r²SCAN predicts that AlO₄Ta (P1, #1) (Cm-type order, 62% pairs of dissimilar atoms) has an energy relative to the Cmc21 ordering of -75.89 meV per atom.